DFT results

AuLuGe (P6_3mc) by PET-OMAD-S (machine-learned potential) -> formation energy -0.79 eV/atom
ordered Hf0.5Zr0.5PdSn (P-4m2), 2 + 2 superlattice by PET-OMat-S (machine-learned potential) -> formation energy -0.76 eV/atom
MoNbSe4 (P-6m2) by r²SCAN (remark: doubtful: it includes the strain energy of another functional's geometry) -> formation energy -0.84 eV/atom
TaAsP (P2/m), 1 + 1 superlattice by LDA (remark: doubtful: it includes the strain energy of another functional's geometry) -> formation energy -0.61 eV/atom
BiLa4SbO4 (P4/mmm), 1 + 1 superlattice by GGA-PBEsol -> formation energy -2.76 eV/atom
Bi2Au2PNCl2 (R3m), 2 + 2 superlattice by vdW-DF-cx (remark: doubtful: it includes the strain energy of another functional's geometry) -> formation energy 0.22 eV/atom
ordered Sc0.5In0.5N (P3m1), 3 + 3 superlattice by PET-OMAD-S (machine-learned potential) -> formation energy -0.91 eV/atom
NbTaCN (P-6m2), 4 + 4 superlattice by GGA-PBEsol -> formation energy -0.81 eV/atom
Al3PSbAs (Pmm2), 1 + 1 superlattice by PBE+D3(BJ) (remark: doubtful: it includes the strain energy of another functional's geometry) -> formation energy -0.32 eV/atom
CrTiN2 (P4/mmm), 1 + 1 superlattice by GGA-PBEsol -> formation energy -1.22 eV/atom
ordered NbMo1.5W1.5 (R-3m), 1 + 1 superlattice by GGA-PBEsol -> formation energy -0.07 eV/atom
NbV2CN2 (Amm2) by GGA-PBEsol -> formation energy -0.83 eV/atom
rock-salt AgCl (Fm-3m) by MACE-MPA-0 (machine-learned potential) -> formation energy -0.53 eV/atom [experimental value: formation enthalpy -127.15 kJ/mol]
Mg3AsP (P3m1), 1 + 1 superlattice by WC -> formation energy -0.65 eV/atom
ordered CdTe0.25S0.25Se0.5 (P3m1), 2 + 2 superlattice by MACE-MPA-0 (machine-learned potential) -> formation energy -0.58 eV/atom
ordered In0.5Ga0.5Se, freestanding sheet by PET-OMat-S (machine-learned potential) (remark: doubtful: it includes the strain energy of another functional's geometry) -> formation energy -0.53 eV/atom
NbMoSe2S2 (P3m1), 4 + 4 superlattice by PBE+D3(BJ) -> formation energy -0.90 eV/atom
ordered Mg0.5Zn0.5SiS3 (P1), 1 + 1 superlattice by GGA-PBEsol -> formation energy -0.79 eV/atom
BaP2 (P6/mmm) by GGA-PBE -> formation energy -0.68 eV/atom
MoSeTe, freestanding sheet by r²SCAN (remark: doubtful: it includes the strain energy of another functional's geometry) -> formation energy -0.50 eV/atom
CoNiSi2Ge2 (P4/mmm), 2 + 2 superlattice by AM05 (remark: doubtful: it includes the strain energy of another functional's geometry) -> formation energy -0.34 eV/atom
Ta2SnSiC4 (P3m1), 3 + 3 superlattice by GGA-PBE (remark: doubtful: it includes the strain energy of another functional's geometry) -> formation energy 0.34 eV/atom
AlGaSiO (P3m1) by PW91 (remark: doubtful: it includes the strain energy of another functional's geometry) -> formation energy -0.53 eV/atom
ordered PbSnSe0.5S0.5Te (Pm), 1 + 1 superlattice by LDA (remark: doubtful: it includes the strain energy of another functional's geometry) -> formation energy -0.36 eV/atom
ordered CsTaSe1.5S1.5 (P3m1), 1 + 1 superlattice by PET-OMat-S (machine-learned potential) -> formation energy -1.09 eV/atom
InAlPBi (P3m1) by GGA-PBEsol (remark: doubtful: it includes the strain energy of another functional's geometry) -> formation energy 0.02 eV/atom
ordered W0.75Mo0.25 (P2/m) by revPBE (remark: doubtful: it includes the strain energy of another functional's geometry) -> formation energy 0.02 eV/atom
ordered In0.5Al0.25Ga0.25Sb0.5As0.5 (Pm), 1 + 1 superlattice by PET-OMAD-S (machine-learned potential) -> formation energy -0.17 eV/atom
SnAuLu (P6_3mc) by rev-vdW-DF2 -> formation energy -0.75 eV/atom
Ga3As2Sb (I-4m2) by r2SCAN+D3(BJ) (remark: doubtful: it includes the strain energy of another functional's geometry) -> formation energy -0.33 eV/atom
YScO3 (yttrium scandate) (P6_3/mmc) by GGA-PBEsol (remark: doubtful: it includes the strain energy of another functional's geometry) -> formation energy -3.71 eV/atom
ZrSc2As2Se2 (Pmmm) by GGA-PBE -> formation energy -1.27 eV/atom